Simulation summary

Task: estimate the r2SCAN with HSE06 band edges result for O at the S position in ordered ZnSe0.25S0.75 (P-43m) (alloy with ordered site occupancies).
Answer: only thermodynamically stable charge state 0.00 e

Q: What does r2SCAN on r2SCAN+rVV10 geometries give for one triplet O2 molecule in amorphous-phase TiO2 (at one cell's bottleneck, in a ring of 6 Ti and 6 O atoms, centred 1.53 Å from the nearest atom of the undisturbed glass, closest contact O to O 2.27 Å) (remark: not checked against measurements; a learned potential made the glass; bonds of the glass change; the search can miss sites where the gas takes an electron or reacts; a lower path may be missing)?
A: The bottleneck energy of the easiest permeation path through the glass, relative to the permeant in vacuum is 3.43 eV and the diffusion barrier (highest point on the lowest-barrier path through the glass, relative to the lowest-energy site) is 2.33 eV.